DFT results

Calculations on CaAu₄Cd₂ (I4/mmm, no. 139) with r²SCAN yield an average interband ε₂ between 800 and 2500 nm of 32.
Calculations on Sc2Hf2C3 (C2/m) with r²SCAN yield an average interband ε₂ between 800 and 2500 nm of 17.
Calculations on YSn₂Te₄ (Cmcm, no. 63) with r2SCAN+rVV10 yield an average interband ε₂ between 800 and 2500 nm of 7.2.
Calculations on FrPbSn (P4/nmm, no. 129) with r²SCAN yield an average interband ε₂ between 800 and 2500 nm of 12.